First-principles data

the reaction Ru(cymene)(chd)* → Ru(cyclo[CH2CHCHCHCHCH])(cymene)* + H* on Ru(0001) precovered with 5.7 NH per nm², 1.59 nm² cell, chd: 1,3-cyclohexadiene, cymene: p-cymene by harmonic transition-state theory on RPBE//rev-vdW-DF2 (remark: any barrier to entering the layer is left out; may be too fast, as any rise to the separated fragments isn't counted) => log10 of the reactive sticking coefficient at 300 °C, neglecting site blocking by the layer -20.8
the reaction MoCl4* → MoCl3* + Cl* on Mo(110) precovered with 23.2 B per nm², 1.12 nm² cell by harmonic transition-state theory on rev-vdW-DF2 (remark: this method missed its lab check on clean surfaces' barriers; the barrier may be too low, as DFT didn't follow the whole path; may be too fast, as any rise to the separated fragments isn't counted) => log10 of the probability of reaction per surface impingement from the gas at 300 °C 0.0
reaction Cu(hfac)2* → Cu(CF3C(O)CC(CF3)O)(hfac)* + H* on Al-terminated θ-CuAl2(001) precovered with 2.7 CH3 per nm², 1.83 nm² cell, hfac: hexafluoroacetylacetonate by harmonic transition-state theory on RPBE//rev-vdW-DF2 (remark: the barrier may be too high, as the path starts above the reactants' lowest state; the surface itself rearranges; may be too fast, as any rise to the separated fragments isn't counted) => log10 of the reactive sticking coefficient at 300 °C, neglecting site blocking by the layer -6.9
reaction C6H6* → cyclo[CCHCHCHCHCH]* + H* on Si-terminated C54-TiSi2(111) precovered with 18.4 Si per nm², slab cell with a surface area of 1.36 nm² by harmonic transition-state theory on rev-vdW-DF2 (remark: this method missed its lab check on clean surfaces' barriers; the surface itself rearranges; the layer rearranges into a lower form than its reference; the layer is metastable; only an estimate, as no saddle converged) => log10 of the probability of reaction per surface impingement from the gas at 300 °C -1.4
reaction SiH3OCH(CH2N(CH3)2)(CH3)* → dmap* + SiH3* on Ni/Si-terminated NiSi(010) (axes b < a < c), dmap: 1-dimethylamino-2-propoxide by harmonic transition-state theory on RPBE//rev-vdW-DF2 (remark: the saddle has no imaginary mode on a rigid slab; the barrier may be too low, as DFT didn't follow the whole path; it probably has a faster way to split) => log10 of the probability of reaction per surface impingement from the gas at 300 °C -10.1
splitting of surface-bound Si2Cl6 into adsorbed SiCl2SiCl3 and one chlorine adatom on the silicon-terminated (112) face of tetragonal MoSi2 precovered with 9.7 oxygen atoms per square nanometer, slab cell with a surface area of 1.24 nm² by harmonic transition-state theory on r²SCAN+rVV10//rev-vdW-DF2 (remark: the same calculation in rev-vdW-DF2 missed its lab check on clean surfaces' barriers; the layer has a lower arrangement that the search missed; the surface itself rearranges; counts from the reactant's rearranged layer; the search may have missed a lower arrangement of the layer; may include a further rebuilding of the surface; the barrier may be too low, as DFT didn't follow the whole path) => log10 of the reactive sticking coefficient at 300 °C, neglecting site blocking by the layer -8.7
dissociation of adsorbed RhCl(PF3)2 to adsorbed RhCl(PF3) and PF3 on the Rh(111) surface with NH preadsorbed at a coverage of 3.8 nm⁻², slab cell with a surface area of 1.57 nm² by harmonic transition-state theory on rev-vdW-DF2 (remark: this method missed its lab check on clean surfaces' barriers; may be too fast, as any rise to the separated fragments isn't counted) => log10 of the reactive sticking coefficient at 300 °C, neglecting site blocking by the layer 0.0
AlH(CH3)2* dissociation to Al(CH3)2* and H* on the Al/Ni-terminated NiAl(110) surface at a preadsorbed CO coverage of 8.5 nm⁻², slab cell with a surface area of 0.94 nm² by harmonic transition-state theory on optB88-vdW//rev-vdW-DF2 (remark: the same calculation in rev-vdW-DF2 missed its lab check on clean surfaces' barriers; any barrier to entering the layer is left out) => log10 of the reactive sticking coefficient at 300 °C, neglecting site blocking by the layer -0.5
the reaction H2O* → OH* + H* on Ir(111) precovered with 13.6 F per nm², 1.03 nm² cell by harmonic transition-state theory on r²SCAN+rVV10//rev-vdW-DF2 (remark: the same calculation in rev-vdW-DF2 missed its lab check on clean surfaces' barriers; any barrier to entering the layer is left out) => log10 of the reactive sticking coefficient at 300 °C, neglecting site blocking by the layer -1.0
surface reaction AlH2I_ads → AlHI_ads + H_ads on IrAl(110), Al/Ir termination by harmonic transition-state theory on r²SCAN+rVV10//rev-vdW-DF2 (remark: the same calculation in rev-vdW-DF2 missed its lab check on barriers) => log10 of the probability of reaction per surface impingement from the gas at 300 °C 0.0